Simulation summary

Task: estimate the PBEsol result for CeYNi6B4 in P6/mmm.
Answer: formation energy -0.4 eV/atom